Calculated properties

According to DFT-PBEsol, Cu6TaNbSe8 (P-42m) has a computed band gap of 1.41 eV. According to HSE06@PBE, Ba2LaRuO6 (P-1) (uniaxial [100] strain of +2%) has a computed band gap of 2.16 eV. According to BLYP, In5AlAs6 (Cm) has a computed band gap of 0.00 eV. According to DFT-PBEsol, 2H-CuInO2 (P63/mmc) (-1.6% biaxial strain in the (11-20) plane) (remark: doubtful: the gap is so narrow that the bands may be crossed or inverted) has a computed band gap of 0.14 eV.